First-principles data

crystal	functional	remark	ΔE_seg (reference: most stable solute site in bulk Au, negative = segregation favored) [eV]
Ga diffusion along the Σ5 (310)[001] symmetric tilt grain boundary in fcc Au	r²SCAN	this method missed its lab check	-0.56